{"formula": "indium arsenide", "case": "Y incorporated on the In sublattice (Y_In)", "xc": "HSE06 hybrid DFT", "remark": "this method missed its lab check", "only stable charge state [e]": 0.00}
{"formula": "bare Mo(110)", "case": "reaction MoO2Cl2 → MoO2Cl* + Cl* at a full inhibitor layer of N,N-dimethylaniline (bound by PhNMe2 → C8H10N* + ½ H2; 2.0 per nm²), 1.54 nm² cell, gas at 10 Pa", "xc": "transition-state theory on r2SCAN+rVV10", "remark": "not checked against measurements; a higher saddle may lie on the way; from a constrained structure, not a true saddle; with estimated vibrations", "base-10 logarithm of the Arrhenius A factor for reaction from the adsorbed precursor state in s⁻¹ at 400 °C": 13.2, "lg(k/s⁻¹) for the reaction starting from the adsorbed state, 400 °C": 3.6}
{"formula": "hexagonal wurtzite Zn₀.₆₇Mg₀.₃₃O having Na on 4.17% of its cation sites and compensating vacancies on 2.08% of its O sites", "case": "σ = 0, monodomain, single SQS configuration, Zn₃₀Mg₁₆Na₂O₄₇", "xc": "HSE06 hybrid DFT", "remark": "the same calculation in r2SCAN+rVV10 missed its lab check", "piezo coefficient d33 [pm/V]": 14.6, "piezo coefficient d31 [pm/V]": -6.3, "piezo coefficient d15 [pm/V]": -9.1, "effective thin-film piezoelectric constant d33,f, clamped in plane, along c [pm/V]": 7.98}
{"formula": "aqueous conversion of [Zr(O2)(OH)2(H2O)2] (trigonal prismatic, singlet, ligand bound by 2 O) to [Zr(HO2)(OH)3(H2O)2] (octahedral, singlet, ligand bound by 1 O, protonated at O)", "case": "balanced by liquid water; ligand, in any protonation state: peroxide", "xc": "ωB97M-V/SMD//B3LYP-D4 with 12 explicit outer waters and a learned potential's vibrations", "remark": "not checked against measurements; unsure by about 10 kJ/mol", "standard free energy change ΔG° at 25 °C [kJ mol⁻¹]": 1.0}
{"formula": "single F adatom on clean NiSi(010) (Pnma setting with b as the shortest axis)", "xc": "transition-state theory on r2SCAN+rVV10", "remark": "this method missed its lab check on barriers; the search for paths was incomplete; probably depends on the cell's size; the thin slab distorts; the surface is metastable, as it has a lower form", "k_hop per path along the easiest direction (T = 25 °C) [s⁻¹]": 2.8e-05, "k_hop per path along the easiest direction (T = 100 °C) [s⁻¹]": 0.082, "k_hop per path along the easiest direction (T = 250 °C) [s⁻¹]": 760, "k_hop per path along the easiest direction (T = 400 °C) [s⁻¹]": 120000}
{"formula": "Ni adatom on Ir(111)", "xc": "transition-state theory on RPBE with r2SCAN+rVV10's prefactor", "remark": "the same calculation in r2SCAN+rVV10 missed its lab check on barriers; functionals disagree on its spin", "k_hop per path along the easiest direction (T = 25 °C) [s⁻¹]": 1.3e+09, "k_hop per path along the easiest direction (T = 100 °C) [s⁻¹]": 6.3e+09, "k_hop per path along the easiest direction (T = 250 °C) [s⁻¹]": 3.7e+10, "k_hop per path along the easiest direction (T = 400 °C) [s⁻¹]": 9.7e+10}
{"formula": "the aqueous cleavage of the Si-Si bond of Si(OH)3-SiH3 (a cluster model of silicon) by HF", "case": "no further explicit waters, etchant at 1 mol/L, an alternative to the lowest path found, dissociative path", "xc": "PBE0-D3(BJ)/SMD//B3LYP-D4", "remark": "this method missed its lab check", "effective activation Gibbs energy at 25 °C (maximum rise above the lowest preceding minimum, reactants included) [kJ mol⁻¹]": 172.3}
{"formula": "hydroxylated monoclinic ZrO2(-111), with 4.5 bridging OH per nm²", "case": "etch step HF(g) → F (on 1 Zr) + H (on 1 O) (HF splitting its H-F bond, starting over Zr and O), 1.33 nm² supercell", "xc": "r2SCAN+rVV10", "remark": "not checked against measurements; no saddle was found; the barrier from the intact adsorbed state is unknown", "reaction barrier relative to the initial structure of the pathway [eV]": 0.00}
{"formula": "6-cation-layer rutile (P42/mnm) TiO₂(100) slab in vacuum", "case": "clean slab", "xc": "r2SCAN+rVV10", "remark": "not checked against measurements", "surface formation energy (mean of both faces) [J m-2]": 1.16, "magnitude of the vacuum-level step across the film [eV]": 0.00}
{"formula": "lone Zn adatom on H/Si(111) with every first-layer Si atom bearing one H", "case": "without surface reaction", "xc": "DFT (PBEsol)", "remark": "the same calculation in r2SCAN+rVV10 missed its lab check", "atomic binding energy to the surface, referenced to the atom in vacuum (positive if bound) [eV]": 0.07}
{"formula": "oxygen vacancy in amorphous In–Ga–Zn–O (In:Ga:Zn = 10:1:1)", "case": "average over sites", "xc": "HSE06 hybrid DFT", "remark": "a learned potential made the glass; probably too shallow; leaves out levels buried in the valence band, so may be too shallow; some of its traps are shallow in r2SCAN, and may ionise in a larger cell", "filled Kohn-Sham defect level relative to the conduction band minimum, charge 0 [eV]": -0.87}
{"formula": "hydroxylated tetragonal SrTiO3(001), SrO-ended, with 3.3 OH that bridge two Sr and 3.3 lattice OH per nm²", "case": "surface O atom (bonded to H, Ti and 2 Sr; donating an H bond to O; 1.5 Å below the surface's top heavy atom; one of 4 alike)", "xc": "PBEsol ΔSCF on r2SCAN+rVV10 geometries", "remark": "its lab check passed, but had no case like this; the real surface's full reconstruction is left out; the surface is metastable, as it has a lower form", "binding energy Eb of the oxygen 1s level with respect to the vacuum level on a scale anchored to one measured peak [eV]": 533.96, "O 1s binding energy shift relative to the substrate peak [eV]": 1.25}
{"formula": "CH₃C(CH₂)C(CH₃)CH₃/RuAl(100) (Al-terminated)", "xc": "rev-vdW-DF2", "net charge of the adsorbed species by Bader analysis [e]": -0.90, "adsorption-induced work function shift Δφ for a surface area of 1.07 nm² per adsorbate [eV]": -0.25, "highest harmonic wavenumber of the adsorbate [cm⁻¹]": 3058}
{"formula": "Cu2O(100) with 5.6 bridging OH per nm² (a model of copper's native oxide)", "case": "trichloro(cyclopentadienyl)hafnium adsorbed, 1.43 nm² cell", "xc": "transition-state theory on r2SCAN+rVV10", "remark": "not checked against measurements; includes a rearrangement of the surface", "Arrhenius desorption activation energy of the intact molecule at 250 °C [eV]": 1.39, "lg(A/s⁻¹) for desorption of the undissociated molecule, T = 250 °C": 18.4, "150 °C rate constant for desorption as the intact molecule, as log10(k/s⁻¹)": 1.9, "250 °C rate constant for desorption as the intact molecule, as log10(k/s⁻¹)": 5.0, "350 °C rate constant for desorption as the intact molecule, as log10(k/s⁻¹)": 7.2, "450 °C rate constant for desorption as the intact molecule, as log10(k/s⁻¹)": 8.7}
{"formula": "the gas-phase reaction [Zr(NH2)4]2 → 2 Zr(NH2)4", "xc": "a collision-limit estimate on ωB97M-V//PBE0-D3(BJ)", "remark": "not checked against measurements", "upper-limit estimate of log10(k∞ / s⁻¹) at T = 200 °C": 3.2, "upper-limit estimate of log10(k∞ / s⁻¹) at T = 300 °C": 6.3, "upper-limit estimate of log10(k∞ / s⁻¹) at T = 400 °C": 8.5}
{"formula": "the reaction RuO4* → RuO3* + O* on Ru(0001) precovered with 11.8 H per nm²", "case": "1.02 nm² cell", "xc": "optB88-vdW//rev-vdW-DF2", "remark": "the same calculation in rev-vdW-DF2 missed its lab check on clean surfaces' barriers; it may split as it lands", "transition-state energy relative to the adsorbed reactant [eV]": 0.28}
{"formula": "the reaction Pt(CO)2* → Pt(CO)* + CO* on Si-terminated PtSi(011) (axes b < a < c)", "xc": "harmonic transition-state theory on r2SCAN+rVV10//rev-vdW-DF2", "remark": "the same calculation in rev-vdW-DF2 missed its lab check on barriers", "log10 kf(200 °C) in s⁻¹": 4.4, "log10 kf(300 °C) in s⁻¹": 5.8, "log10 kf(400 °C) in s⁻¹": 6.7, "log10 of the reverse rate constant in s⁻¹ at 300 °C, per site at unit coverages": 8.1}
{"formula": "gaseous CCl3Br", "case": "name: bromotrichloromethane", "xc": "ωB97M-V without VV10//ωB97X-D3(BJ)", "permanent dipole moment (PDM) [D]": 0.12, "average static electronic dipole polarizability [Å^3]": 11.5}
{"formula": "trinickel silicide", "sg": "Pm3̄m", "case": "Ni-rich by 0.2 at.%", "xc": "PBEsol + transition-state theory with r2SCAN vibrations", "remark": "the same calculation in r2SCAN missed its lab check on diffusion in compounds; uses lower magnetic states in which it wasn't relaxed", "-d ln D/d(1/kBT) at 300 °C, D being the net-transport (not tracer) diffusivity of Si [eV]": 3.31, "log10 D_Si (cm²/s) at 100 °C, net transport, not tracer": -47.4, "log10 D_Si (cm²/s) at 300 °C, net transport, not tracer": -31.9, "log10 D_Si (cm²/s) at 400 °C, net transport, not tracer": -27.6}
{"formula": "non-crystalline In–Ga–Zn oxide with [In]:[Ga]:[Zn] = 4:2:3", "case": "O atom (bonded to 1 In, 1 Ga and 2 Zn; 3.80 Å from the defect) at interstitial H (charge +1; as a hydroxyl; nearest metals Ga at 2.4 Å, Zn at 2.5 Å, In at 2.5 Å, Zn at 2.7 Å and In at 2.7 Å)", "xc": "r2SCAN meta-GGA", "remark": "such values missed their lab check; a learned potential made the glass", "¹⁷O quadrupolar coupling constant C_Q [MHz]": 2.53, "η (EFG)": 0.80}
{"formula": "gas-phase dissociative attachment (e + Y(SH)₃ → SH⁻ + Y(SH)₂)", "xc": "ωB97M-V//ωB97X-D3(BJ)", "remark": "not checked against measurements", "thermodynamic threshold (T = 0 K) [eV]": 1.87}
{"formula": "copper dialuminide", "sg": "I4/mcm", "case": "unsupported Ø 0.95 nm nanowire with [110] axial orientation, made, 42-atom Al₂₈Cu₁₄ repeat unit", "xc": "RPBE on rescaled r2SCAN geometries", "remark": "this method missed its lab check on elements' work functions", "WF [eV]": 4.11}
{"formula": "zinc-blende ZnS(110), with one H2S for each top Zn, a third of them split into SH and H", "case": "O atom (in ClMoO2; bonded to Mo; accepting an H bond from S; one of 2 alike) of the adsorbed product of the step S-H* + MoO2Cl2 → S-MoO2Cl* + HCl, surface coverage 0.82 nm⁻²", "xc": "PBEsol ΔSCF on r2SCAN+rVV10 geometries", "remark": "its lab check passed, but had no case like this; the surface is metastable, as it has a lower form; the product may have lower forms; less sure, as electrons probably drifted into a level that the hole pulls down", "binding energy Eb of the oxygen 1s level with respect to the vacuum level of the surface without adsorbates (calibrated to one measured line) [eV]": 535.62}
{"formula": "WC-type zirconium monotelluride", "case": "r²SCAN geometry", "xc": "PBEsol + Boltzmann transport with a constant mean free path", "remark": "the same calculation in r2SCAN missed its lab check; its Fermi surface is small, so slight doping could change this greatly; a component's sign depends on the scattering that is assumed", "ordinary Hall coefficient for B ∥ a and ωcτ ≪ 1 at 295 K (RH < 0 for electrons) [×10⁻¹⁰ m³/C]": 219, "ordinary weak-field Hall coefficient at 295 K with the field along the c axis (negative for electron-like carriers) [×10⁻¹⁰ m³/C]": 5.27, "ordinary Hall coefficient R0 in the weak-field limit at 295 K, averaged over directions (negative for electron-like carriers) [×10⁻¹⁰ m³/C]": 148}